Calculated properties

Hf2Zr2O [P4/mmm, #123]; DFT-r2SCAN; electric field gradient (EFG) V_zz at zirconium nuclei: 1.43 ×10²¹ V/m²; zirconium electric field gradient (EFG) asymmetry parameter: 0.69; modulus of the zirconium nuclear quadrupole coupling e²Qq/h: 6.09 MHz; highest zero-field quadrupole resonance frequency of the Zr nuclei: 1.69 MHz; electric field gradient (EFG) V_zz at oxygen nuclei: -0.20 ×10²¹ V/m²; oxygen electric field gradient (EFG) asymmetry parameter: 0.00
Ca2RhN2 [I4/mmm]; DFT-r2SCAN; E_form: -0.72 eV per atom